First-principles data

Formula  Space group  Method  Atomic volume [A^3/atom]
SrPb2  Pnma, no. 62  r2SCAN  35.2